a-In-Ga-O (cation ratio In:Ga = 2:1), metal with a share of the trapped electrons at interstitial H (charge -1; with two electrons trapped on metals) / LAK on r2SCAN geometries (remark: such values missed their lab check, which had only other elements; a learned potential made the glass; some sites may ionize in a larger cell; some sites aren't minima in HSE06; some sites include a lasting rearrangement of the glass; most sites are probably less stable than at charge +1) / size of the quadrupole coupling C_Q of ¹¹⁵In (mean over 48 sites where that is In) 280 MHz / size of the quadrupole coupling C_Q of ¹¹⁵In (lowest of 48 sites where that is In) 70 MHz / size of the quadrupole coupling C_Q of ¹¹⁵In (highest of 48 sites where that is In) 483 MHz / scatter (1σ) of the size of the quadrupole coupling C_Q of ¹¹⁵In (over 48 sites where that is In) 98 MHz / size of the quadrupole coupling C_Q of ¹¹⁵In (mean over the 8 sites where it's bonded to 3 O) 326 MHz / size of the quadrupole coupling C_Q of ¹¹⁵In (mean over the 27 sites where it's bonded to 4 O) 283 MHz
Si-O bond cleavage in Si(CF3)(OH)2-OSiH3 by HF2⁻ in water (cluster model of a low-k film or silane monolayer), 3 extra explicit H2O, [etchant] = 1 M, associative pathway / LC-ωPBE-D3(BJ)/SMD//B3LYP-D4 (remark: this method missed its lab check; in ωB97M-V/SMD it lies below a neighboring minimum, so is no barrier from that side; the vibrations don't confirm a saddle) / Gibbs energy of the second transition state relative to the separated reactants (H transfer, 25 °C) 15.7 kJ/mol